Within PBEsol ΔSCF on r2SCAN+rVV10 geometries, an N atom (bonded to 2 C and Ga) of intact adsorbed Ga(NMe2)3 on hydroxylated α-cristobalite SiO2(101) (single silanols, 4.9 OH/nm²) (at a coverage of 0.61/nm²) (remark: its lab check passed, but had no case like this; at best metastable, as a reacted form is lower) is found to have a N 1s core-electron binding energy (CEBE) from the adsorbate-free substrate's vacuum level on a scale anchored to one measured line of 403.84 eV.
A surface N atom (bonded to 2 Si, and to O of the adsorbate; 0.2 Å below the adsorbate-free surface's top heavy atom) beside reacted O3 (split into O (on Si) and O2 (on N and Si)) on bare β-Si3N4 (0001) surface (at a coverage of 0.67/nm²) was studied in HSE06 ΔSCF on r2SCAN+rVV10 geometries (remark: its lab check passed, but had no case like this; the surface is metastable, as it has a lower form; other products may be lower; less sure, as electrons probably drifted into a level that the hole pulls down), where its N 1s core-electron binding energy (CEBE) from the adsorbate-free substrate's vacuum level on a scale anchored to one measured line equals 405.38 eV and its N 1s CLS relative to the substrate component equals 2.72 eV.